{"compound": "monoclinic ordered In₀.₁₂₅Ga₀.₇₅Al₀.₁₂₅N", "space_group": "Cm", "system": "uniaxial [100] strain of +3%", "method": "GFN1-xTB (tight binding)", "strain-induced change in total energy [meV atom⁻¹]": 5.399, "tension-positive uniaxial stress [GPa]": 4.298}
{"compound": "hexagonal BN", "system": "uniaxial ε_[11̄00] = +1.5%, ε⊥ = 0", "method": "DFT-LDA", "strain-induced change in total energy [meV atom⁻¹]": 5.613, "tension-positive uniaxial stress [GPa]": 13.81}
{"compound": "trigonal Bi6 Se1 Te5", "space_group": "P3m1", "system": "uniaxial ε_[11̄00] = +2%, ε⊥ = 0", "method": "GFN1-xTB (tight binding)", "strain-induced change in total energy [meV atom⁻¹]": 2.937, "tension-positive uniaxial stress [GPa]": 1.423}
{"compound": "hexagonal La2O3", "space_group": "P-3m1", "system": "+1% uniaxial strain along [0001]", "method": "SevenNet-l3i5+D3(BJ) (machine-learned potential)", "strain-induced change in total energy [meV atom⁻¹]": 0.448, "tension-positive uniaxial stress [GPa]": 0.889}
{"compound": "ZrMoS4", "space_group": "P-6m2", "system": "+3% biaxial strain in the (0001) plane, other dimensions held", "method": "rev-vdW-DF2", "strain-induced change in total energy [meV atom⁻¹]": 23.09, "mean in-plane stress σ∥ (positive = tensile) [GPa]": 6.029}
{"compound": "cubic SrTiO3", "space_group": "Pm-3m", "system": "+0.8% uniaxial strain along [111]", "method": "SevenNet-l3i5+D3(BJ) (machine-learned potential)", "strain-induced change in total energy [meV atom⁻¹]": 0.605, "tension-positive uniaxial stress [GPa]": 2.010}
{"compound": "In4AlP5", "space_group": "R3m", "system": "-3% biaxial strain in the (0001) plane", "method": "GFN1-xTB (tight binding)", "strain-induced change in total energy [meV atom⁻¹]": 18.62, "mean in-plane stress σ∥ (positive = tensile) [GPa]": -3.988}
{"compound": "Nb₂AlC MAX phase", "system": "+1.6% (112̄0) biaxial strain", "method": "PET-OMAD-S (machine-learned potential)", "strain-induced change in total energy [meV atom⁻¹]": 7.480, "mean in-plane stress σ∥ (positive = tensile) [GPa]": 5.149}
{"compound": "orthorhombic Ba2 Nb1 O6 Sc1", "space_group": "Pmm2", "system": "-1.2% (010) biaxial strain", "method": "CHGNet 0.3.0 (machine-learned potential)", "strain-induced change in total energy [meV atom⁻¹]": 3.384, "mean in-plane stress σ∥ (positive = tensile) [GPa]": -3.185}
{"compound": "SiGe", "space_group": "R-3m", "system": "+1% uniaxial strain along [11-20]", "method": "GGA-PBE", "strain-induced change in total energy [meV atom⁻¹]": 0.950, "tension-positive uniaxial stress [GPa]": 1.349}
{"compound": "orthorhombic ordered Sn₀.₅Ge₀.₂₅Si₀.₂₅O₂", "space_group": "Pmmm", "system": "-1% (100) biaxial strain", "method": "rigid-ion Morse (force field)", "strain-induced change in total energy [meV atom⁻¹]": 2.974, "mean in-plane stress σ∥ (positive = tensile) [GPa]": -4.643}
{"compound": "ferruccite (NaBF4)", "space_group": "Cmcm", "system": "+0.5% biaxial strain in the (100) plane", "method": "SevenNet-0+D3(BJ) (machine-learned potential)", "strain-induced change in total energy [meV atom⁻¹]": 0.128, "mean in-plane stress σ∥ (positive = tensile) [GPa]": 0.344}
{"compound": "cubic ordered Mg₀.₅Cd₀.₅Co₂O₄", "space_group": "F4̄3m", "system": "-1.5% (110) biaxial strain", "method": "CHGNet 0.3.0 (machine-learned potential)", "strain-induced change in total energy [meV atom⁻¹]": 1.814, "mean in-plane stress σ∥ (positive = tensile) [GPa]": -1.820}
{"compound": "orthorhombic Ca1 Co2 O5 Sr1", "space_group": "Pmmm", "system": "-1.6% (001) biaxial strain", "method": "MACE-MPA-0 (machine-learned potential)", "strain-induced change in total energy [meV atom⁻¹]": 4.928, "mean in-plane stress σ∥ (positive = tensile) [GPa]": -4.054}
{"compound": "orthorhombic O5 Ta2", "space_group": "Pmm2", "system": "+2% equibiaxial strain in (001), other strain components zero", "method": "PET-OMat-S (machine-learned potential)", "strain-induced change in total energy [meV atom⁻¹]": 14.12, "mean in-plane stress σ∥ (positive = tensile) [GPa]": 8.835}
{"compound": "tetragonal ordered ZnS₀.₄Se₀.₆", "space_group": "I4̄m2", "system": "+1% (100) biaxial strain", "method": "PET-OMAD-S (machine-learned potential)", "strain-induced change in total energy [meV atom⁻¹]": 1.659, "mean in-plane stress σ∥ (positive = tensile) [GPa]": 1.252}
{"compound": "AuTe2I", "space_group": "Pmma", "system": "+1.2% biaxial strain in the (001) plane", "method": "PET-OMat-S (machine-learned potential)", "strain-induced change in total energy [meV atom⁻¹]": 1.590, "mean in-plane stress σ∥ (positive = tensile) [GPa]": 0.673}
{"compound": "Sn2GeSi", "space_group": "Pmm2", "system": "+1% biaxial strain in the (001) plane", "method": "PET-OMat-S (machine-learned potential)", "strain-induced change in total energy [meV atom⁻¹]": 1.431, "mean in-plane stress σ∥ (positive = tensile) [GPa]": 0.791}
{"compound": "defect chalcopyrite HgGa₂Se₄", "system": "uniaxial [001] strain of -0.75%", "method": "CHGNet 0.3.0+D3(BJ) (machine-learned potential)", "strain-induced change in total energy [meV atom⁻¹]": 0.113, "tension-positive uniaxial stress [GPa]": -0.182}
{"compound": "protoenstatite (MgSiO₃)", "system": "-4.5% equibiaxial strain in (010), other strain components zero", "method": "MACE-MPA-0 (machine-learned potential)", "strain-induced change in total energy [meV atom⁻¹]": 44.67, "mean in-plane stress σ∥ (positive = tensile) [GPa]": -15.86}
{"compound": "WSe3", "space_group": "P-421m", "system": "+0.8% biaxial strain in the (001) plane", "method": "GFN1-xTB (tight binding)", "remark": "doubtful: it relaxed to a cell whose proportions differ from the given one's by over 8%", "strain-induced change in total energy [meV atom⁻¹]": 0.203, "mean in-plane stress σ∥ (positive = tensile) [GPa]": 0.128}
{"compound": "cubic Mg1 O1", "space_group": "Fm3̄m", "system": "+1.6% (111) biaxial strain", "method": "PET-OMat-S (machine-learned potential)", "strain-induced change in total energy [meV atom⁻¹]": 5.561, "mean in-plane stress σ∥ (positive = tensile) [GPa]": 5.646}
{"compound": "orthorhombic ordered In₀.₅Ga₀.₅Te", "space_group": "I222", "system": "+2% equibiaxial strain in (100), other strain components zero", "method": "WC", "strain-induced change in total energy [meV atom⁻¹]": 4.535, "mean in-plane stress σ∥ (positive = tensile) [GPa]": 1.159}
{"compound": "orthorhombic Co1 Ni1 Si2", "space_group": "Pmn2₁", "system": "+2% equibiaxial strain in (001), other strain components zero", "method": "PET-MAD-S 1.6 (machine-learned potential)", "strain-induced change in total energy [meV atom⁻¹]": 11.40, "mean in-plane stress σ∥ (positive = tensile) [GPa]": 7.469}